Computed values

| crystal | space group | system | theory | remark | result | measured |
|---|---|---|---|---|---|---|
| monoclinic hafnia | - | (110) facet, 3.6-Å-thick slab | r2SCAN+D3(BJ) | - | ionization energy 6.7 eV | - |
| Mg$_{2}$SeTe | I-42d | - | PBEsol | - | formation energy -1.0 eV/atom | - |
| MgMoF$_{6}$ | C2/m | oxygen atom occupying a fluorine lattice site (site 1 of 2), 1 out of 24 | r2SCAN+D3(BJ) | - | substitution energy 0.5 eV | - |
| Zr3Ta2AlC2 | P3m1 | Cd substituting for Al, 1 in 4 | PBEsol | - | density of states within about 0.4 eV of the Fermi level 0.664 states/eV per atom | - |
| Ba$_{3}$Ca | P4/mmm | - | r2SCAN | doubtful | mean Fermi velocity 1.968 10⁵ m/s | - |
| PtS (platinum(II) sulfide) | P4$_{2}$/m | calcium atom occupying a platinum lattice site (site 3 of 3), 3.12% Ca doping | r2SCANh | - | calculated widest gap near the Fermi level 1.159 eV; calculated gap between filled and empty levels 1.159 eV | undoped PtS (P42/mmc): optical gap = 0.8 eV (298 K) |
| LaAg$_{2}$Sn$_{2}$ | I4/mmm | - | r2SCAN | - | volume 25 Å³/atom | - |
| TiNbCSn | P-3m1 | neutral missing carbon atom (next to 6 Nb), cell size N$_{atoms}$ = 32 | LDA | - | density of states within about 0.4 eV of the Fermi level 0.531 states/eV per atom | - |
| chalcopyrite magnesium germanium phosphide | - | beryllium atom occupying a magnesium lattice site, 1 out of 10 | HSE06 | doubtful: it includes the strain energy of another functional's geometry | substitution energy 0.8 eV | - |
| NaGaGeS4 | I-4 | Fe substituting for Ge, 1 in 4 | PBEsol | - | substitution energy 1.3 eV | - |
| Ba$_{2}$Ag | P-3m1 | cadmium atom occupying a silver lattice site, 1 out of 9 | PBEsol | - | density of states within about 0.4 eV of the Fermi level 1.056 states/eV per atom | - |
| B$_{2}$NP | Pmn2$_{1}$ | - | PET-MAD-S 1.6 (machine-learned potential) | - | shear modulus (Hill average) 191.6 GPa; Young's modulus (Hill average) 447.5 GPa; Poisson's ratio (Hill average) 0.168; Vickers hardness (empirical estimate) 28.94 GPa; longitudinal speed of sound in a polycrystal 12.27 km/s; transverse speed of sound in a polycrystal 7.756 km/s | - |
| Sr$_{4}$Ni$_{2}$Pt$_{6}$Si$_{3}$Ge$_{5}$ | Fmm2 | - | MACE-MPA-0 (machine-learned potential) | - | shear modulus (Hill average) 29.34 GPa; Young's modulus (Hill average) 79.62 GPa; highest zone-centre vibration of the computed cell 312.2 cm⁻¹; energy of mixing from Sr2NiPt3Si4 and Sr2NiPt3Ge4 in the P-4m2 structure 1.491 meV/atom; Poisson's ratio (Hill average) 0.357; longitudinal speed of sound in a polycrystal 3.816 km/s | - |
| Sn$_{2}$Si$_{3}$ | Cm | antimony atom occupying a tin lattice site (site 1 of 4), 1 out of 12 | PBEsol | - | substitution energy 0.6 eV | - |
| SrNi$_{4}$Cu$_{8}$ | C2/m | zinc atom occupying a nickel lattice site, 1 out of 8 | LDA | - | density of states within about 0.4 eV of the Fermi level 0.557 states/eV per atom | - |
| Ga6NP4As | R3 | - | HSE06 | - | hole mass (harmonic mean over directions) 0.357 m_e | - |